Ir on Ga's site in zinc-blende GaAs in F-43m (charge +1, 1 unpaired electron, no free-carrier scattering) was studied in HSE06 (partly with r2SCAN force constants) + T-matrix and Boltzmann transport (remark: the same calculation in r2SCAN missed its lab check on dopants that give free carriers; the defect's scattering is probably a little low; leaves out scattering by the defect's spin or reorientation; rough, as its electronic state depends on the k-points), where its defect concentration giving Δκ_L/κ_L,0 = −10% at 300 K equals 1.3e+18 cm^-3 and its defect concentration giving Δκ_L/κ_L,0 = −50% at 300 K equals 3.5e+19 cm^-3.
Within PBEsol (partly with r2SCAN force constants) + T-matrix and Boltzmann transport, Pb(Si) in β-N4Si3 (neutral, averaged over directions) (remark: the same calculation in r2SCAN missed its lab check; this method makes the pure crystal's conductivity far too high; a defect's relative effect may be much too large) is found to have a defect concentration giving Δκ_L/κ_L,0 = −10% at 300 K of 1.6e+18 cm^-3 and a defect concentration giving Δκ_L/κ_L,0 = −50% at 300 K of 2.8e+19 cm^-3.
Within PBEsol (partly with r2SCAN force constants) + T-matrix and Boltzmann transport, Ga(C) in zincblende CSi (charge +1, 2 unpaired electrons, no free-carrier scattering) (remark: the same calculation in r2SCAN missed its lab check on dopants that give free carriers; the defect's scattering is probably a little low; leaves out scattering by the defect's spin or reorientation; may not be converged in the phonon mesh; rough, as its electronic state depends on the k-points; sensitive to a small gap between the defect's levels) is found to have a defect concentration giving Δκ_L/κ_L,0 = −10% at 300 K of 1.1e+18 cm^-3 and a defect concentration giving Δκ_L/κ_L,0 = −50% at 300 K of 2.9e+19 cm^-3.
Within r2SCAN + T-matrix and Boltzmann transport, interstitial C in zinc-blende InP in F-43m (neutral, 2 unpaired electrons) (remark: this method missed its lab check; leaves out scattering by the defect's spin or reorientation; rough, as an atom is too loosely held to be harmonic) is found to have a defect concentration giving Δκ_L/κ_L,0 = −10% at 300 K of 1.1e+18 cm^-3 and a defect concentration giving Δκ_L/κ_L,0 = −50% at 300 K of 3.1e+19 cm^-3.
Se on O's site in bixbyite In2O3 in Ia-3 (charge +4, Se relaxed off the site, like an interstitial beside a vacancy, no free-carrier scattering) was studied in HSE06 (partly with r2SCAN force constants) + T-matrix and Boltzmann transport (remark: the same calculation in r2SCAN missed its lab check on dopants that give free carriers; the defect's scattering is probably a little low), where its defect concentration giving Δκ_L/κ_L,0 = −10% at 300 K equals 5.3e+18 cm^-3 and its defect concentration giving Δκ_L/κ_L,0 = −50% at 300 K equals 1e+20 cm^-3.
Within r2SCAN + T-matrix and Boltzmann transport, Ni(i) in 2H-AlN (charge +1, 1 unpaired electron, no free-carrier scattering, averaged over directions) (remark: this method missed its lab check on dopants that give free carriers; the defect's scattering is probably a little low; leaves out scattering by the defect's spin or reorientation) is found to have a defect concentration giving Δκ_L/κ_L,0 = −10% at 300 K of 2.1e+18 cm^-3 and a defect concentration giving Δκ_L/κ_L,0 = −50% at 300 K of 3.8e+19 cm^-3.
P(Zn) in TeZn in F-43m (charge +1, no free-carrier scattering) was studied in PBEsol (partly with r2SCAN force constants) + T-matrix and Boltzmann transport (remark: the same calculation in r2SCAN missed its lab check on dopants that give free carriers; the defect's scattering is probably a little low; from a small supercell, whose images affect the defect strongly), where its defect concentration giving Δκ_L/κ_L,0 = −10% at 300 K equals 1.4e+18 cm^-3 and its defect concentration giving Δκ_L/κ_L,0 = −50% at 300 K equals 3.1e+19 cm^-3.
Within r2SCAN + T-matrix and Boltzmann transport, Gd(In) in zincblende AsIn in F-43m (neutral) (remark: this method missed its lab check; the host's gap nearly or wholly closes in this functional) is found to have a defect concentration giving Δκ_L/κ_L,0 = −10% at 300 K of 4.7e+18 cm^-3 and a defect concentration giving Δκ_L/κ_L,0 = −50% at 300 K of 1.1e+20 cm^-3.